{"formula": "Si: the Si(001) surface with 1 B, 2 Cl and 1 H added, structure 5feb51", "xc": "PBEsol", "energy from the start [eV]": 0.44}